Computed values

Crystal	Space group	Functional	Remark	Mixing energy relative to Nb₂CuAl₃ and Nb₂NiAl₃ in the R-3m structure [meV/atom]
Al₆CuNb₄Ni	P2/m	HSE06	doubtful: it includes the strain energy of another functional's geometry	-0.795